Computed values

crystal	system	theory	remark	result
gas-phase reaction HiPr-amd → CH3CH(CH3)NC(CH3)NC(CH3)CH3 + H2	HiPr-amd: N,N'-diisopropylacetamidine	ωB97M(2)//PBE0-D3(BJ)	not checked against measurements	enthalpy of reaction at 298 K 102.6 kJ mol⁻¹
vapor-phase conversion of PtCl2(CO)2 and BH3 into PtHCl(CO)2 and BH2Cl by exchange of ligands	-	r2SCAN-D4//ωB97X-D3(BJ)	not checked against measurements	ΔH_rxn at 298 K -72.9 kJ mol⁻¹